Crystal & Symmetry & Method & Shear modulus [GPa] & Young's modulus [GPa] & Poisson ratio & Density [g/cm³] & Hydrostatic bulk modulus [GPa] & Universal anisotropy index \\
\hline
SrCa2F6 & I4/mmm & r²SCAN & 39.9 & 103 & 0.29 & 3.63 & 83.8 & 0.28 \\
CaPdIn3 & I4mm & r²SCAN & 17.2 & 47.1 & 0.37 & 6.65 & 58.8 & 0.54 \\